Calculated properties

Calculations on the reaction Ru(CH2CHCHCH2)(PhEt)* → Ru(PhEt)* + CH2CHCHCH2* on Ru(10-11) (PhEt: ethylbenzene) with harmonic transition-state theory on r2SCAN+rVV10//rev-vdW-DF2 (remark: the same calculation in rev-vdW-DF2 missed its lab check on barriers) yield a log10 of the reverse rate constant in s⁻¹ at 300 °C, per site at unit coverages of 10.9.